First-principles data

* Rb8O3Br2 (P63mc, no. 186): r²SCAN+rVV10 mean Bader charge (Rb) 0.77 e, mean Bader charge (O) -1.49 e, mean Bader charge (Br) -0.86 e
* CrPa4O10 (P-1, no. 2): DFT-r2SCAN mean Bader charge (Cr) 1.53 e, mean Bader charge (Pa) 2.85 e, mean Bader charge (O) -1.29 e
* RhPd3Si4 (Pm, no. 6): DFT-r2SCAN mean Bader charge (Rh) -0.83 e, mean Bader charge (Pd) -0.63 e, mean Bader charge (Si) 0.68 e
* NiPt3B2 (C2/m): DFT-r2SCAN mean Bader charge (Ni) 0.26 e, mean Bader charge (Pt) -0.29 e, mean Bader charge (B) 0.31 e
* Ca5MgPd6 (Immm, no. 71): DFT-r2SCAN mean Bader charge (Ca) 1.33 e, mean Bader charge (Mg) 1.55 e, mean Bader charge (Pd) -1.36 e
* Y2NiPtGa4 (Amm2, no. 38): DFT-r2SCAN mean Bader charge (Y) 1.67 e, mean Bader charge (Ni) -0.83 e, mean Bader charge (Pt) -1.70 e, mean Bader charge (Ga) -0.20 e
* YbBi2O4Cl (P4/mmm, no. 123): DFT-r2SCAN mean Bader charge (Yb) 2.20 e, mean Bader charge (Bi) 1.89 e, mean Bader charge (O) -1.30 e, mean Bader charge (Cl) -0.78 e
* ZrTi2Ni2Pd2As4 (Pm, no. 6): DFT-r2SCAN mean Bader charge (Zr) 1.66 e, mean Bader charge (Ti) 1.45 e, mean Bader charge (Ni) -0.10 e, mean Bader charge (Pd) -0.46 e, mean Bader charge (As) -0.86 e
* Ti2Pd3Cu (P4mm): DFT-r2SCAN mean Bader charge (Ti) 1.53 e, mean Bader charge (Pd) -0.89 e, mean Bader charge (Cu) -0.37 e
* ZnGa5Bi (P4/mmm, no. 123): DFT-r2SCAN mean Bader charge (Zn) 0.11 e, mean Bader charge (Ga) -0.03 e, mean Bader charge (Bi) 0.05 e
* RhNbO4 (I41md): DFT-r2SCAN mean Bader charge (Rh) 1.48 e, mean Bader charge (Nb) 2.85 e, mean Bader charge (O) -1.08 e
* OsC3O3I2 (C2/m, no. 12): r²SCAN+rVV10 mean Bader charge (Os) 0.96 e, mean Bader charge (C) 1.05 e, mean Bader charge (O) -1.16 e, mean Bader charge (I) -0.30 e
* BaAu4In (C2/m, no. 12): DFT-r2SCAN mean Bader charge (Ba) 1.39 e, mean Bader charge (Au) -0.51 e, mean Bader charge (In) 0.66 e
* Heusler LiAg2In (Fm-3m, no. 225): DFT-r2SCAN mean Bader charge (Li) 0.87 e, mean Bader charge (Ag) -0.52 e, mean Bader charge (In) 0.18 e
* Y3NiPt2Sn3 (P-62m, no. 189): DFT-r2SCAN mean Bader charge (Y) 1.73 e, mean Bader charge (Ni) -0.78 e, mean Bader charge (Pt) -1.85 e, mean Bader charge (Sn) -0.23 e
* W2B3 (Imm2, no. 44): DFT-r2SCAN mean Bader charge (W) 1.08 e, mean Bader charge (B) -0.72 e
* Cu7Au3Ga4 (C2/m, no. 12): DFT-r2SCAN mean Bader charge (Cu) 0.03 e, mean Bader charge (Au) -0.61 e, mean Bader charge (Ga) 0.41 e
* Cu3InTiS4 (P21/m, no. 11): DFT-r2SCAN mean Bader charge (Cu) 0.47 e, mean Bader charge (In) 0.75 e, mean Bader charge (Ti) 1.70 e, mean Bader charge (S) -0.97 e
* TlMnCrO6 (C2, no. 5): r²SCAN+U mean Bader charge (Tl) 1.76 e, mean Bader charge (Mn) 2.03 e, mean Bader charge (Cr) 2.19 e, mean Bader charge (O) -1.00 e
* Am2MoN4 (Fddd): DFT-r2SCAN mean Bader charge (Am) 1.85 e, mean Bader charge (Mo) 2.14 e, mean Bader charge (N) -1.46 e
* Y3Au2Al4 (C2/m, no. 12): DFT-r2SCAN mean Bader charge (Y) 1.65 e, mean Bader charge (Au) -2.66 e, mean Bader charge (Al) 0.09 e
* InGa5 (Immm, no. 71): DFT-r2SCAN mean Bader charge (In) 0.31 e, mean Bader charge (Ga) -0.06 e
* KCr5Te8 (C2/m, no. 12): r²SCAN+rVV10 mean Bader charge (K) 0.83 e, mean Bader charge (Cr) 1.00 e, mean Bader charge (Te) -0.73 e
* aluminum thiophosphate (P-42c, no. 112): r²SCAN+rVV10 mean Bader charge (Al) 2.35 e, mean Bader charge (P) 1.45 e, mean Bader charge (S) -0.95 e